the elementary step SiH2I2* → SiH2I* + I* on the Si-terminated (10-12) surface of NbSi2 at a preadsorbed Si coverage of 13.7 nm⁻² (periodic surface cell of 1.53 square nanometres) was studied in harmonic transition-state theory on RPBE//rev-vdW-DF2 (remark: the surface itself rearranges; the layer has a lower arrangement that the search missed), where its log10 kb (s⁻¹ per site, unit coverages) at 300 °C equals -1.7. Within harmonic transition-state theory on r2SCAN+rVV10//rev-vdW-DF2, the surface reaction Si3H8* → SiH3SiH2SiH2* + H* on CsCl-type RuSi (110), Ru/Si-terminated, carrying 14.4 Si per nm² beforehand (periodic surface cell of 0.97 square nanometres) (remark: the same calculation in rev-vdW-DF2 missed its lab check on clean surfaces' barriers; the surface itself rearranges) is found to have a log10 kb (s⁻¹ per site, unit coverages) at 300 °C of 3.5. the reaction Rh(acac)(cod)* + O* → Rh(cyclo[CH2CH2CHCHCH2CHCHCH])(acac)* + OH* on Rh(211) (acac: acetylacetonate, cod: 1,5-cyclooctadiene) was studied in harmonic transition-state theory on r2SCAN+rVV10//rev-vdW-DF2 (remark: the same calculation in rev-vdW-DF2 missed its lab check on barriers; an adsorbate's ring lies on the surface, and has nearly left its metal; the barrier may be far too high, as the path may not begin at the reactant's lowest pose; the slab's lower magnetic state isn't used), where its log10 kb (s⁻¹ per site, unit coverages) at 300 °C equals -9.7. Within harmonic transition-state theory on optB88-vdW//rev-vdW-DF2, the reaction Mo(CH2CHCH2)Cp(CO)2* → Mo(CH2CHCH2)Cp(CO)* + CO* on Mo(111) (remark: the same calculation in rev-vdW-DF2 missed its lab check on barriers; an adsorbate's ring lies on the surface, and has nearly left its metal) is found to have a log10 kb (s⁻¹ per site, unit coverages) at 300 °C of 4.5. Within harmonic transition-state theory on optB88-vdW//rev-vdW-DF2, the reaction Ru(cymene)(tmm)* + O* → Ru(cyclo[C(CH(CH3)2)CHCHC(CH2)CHCH])(tmm)* + OH* on Ru(0001) (cymene: p-cymene, tmm: trimethylenemethane) (remark: the same calculation in rev-vdW-DF2 missed its lab check on barriers; an adsorbate's ring lies on the surface, and has nearly left its metal) is found to have a log10 kb (s⁻¹ per site, unit coverages) at 300 °C of -20.0. Within harmonic transition-state theory on RPBE//rev-vdW-DF2, the reaction MoO2Cl2* + Si* → MoO2Cl* + SiCl* on Si-terminated Mo3Si(110) precovered with 11.8 O per nm² (periodic surface cell of 1.35 square nanometres) (remark: the surface itself rearranges; the layer rearranges into a higher form than its reference, and a lower one may exist; an adsorbed state may be short-lived; the layer has a lower arrangement that the search missed; the barrier may be too high, as the path starts above the reactants' lowest state) is found to have a log10 kb (s⁻¹ per site, unit coverages) at 300 °C of -32.4. the reaction Al(CH3CH(CH2)CH3)3Cl* → Al(CH3CH(CH2)CH3)3* + Cl* on Al/Ir-terminated IrAl(110) was studied in harmonic transition-state theory on r2SCAN+rVV10//rev-vdW-DF2 (remark: the same calculation in rev-vdW-DF2 missed its lab check on barriers; the saddle has no imaginary mode on a rigid slab; the barrier may be too low, as DFT didn't follow the whole path), where its log10 kb (s⁻¹ per site, unit coverages) at 300 °C equals 5.5. the surface reaction TaNI4(a) → TaNI3(a) + I(a) on the N termination of ε-TaN(10-11) was studied in harmonic transition-state theory on optB88-vdW//rev-vdW-DF2 (remark: the same calculation in rev-vdW-DF2 missed its lab check on barriers), where its log10 kb (s⁻¹ per site, unit coverages) at 300 °C equals 0.2.